formula & symmetry & method & magnetization M [μB per atom] \\
\hline
defect chalcopyrite Ga$_2$HgSe$_4$ & - & r2SCAN+rVV10 & 0.00 \\
CuNiCaSi$_2$ & I$\bar{4}$m2 & r²SCAN & 0.00 \\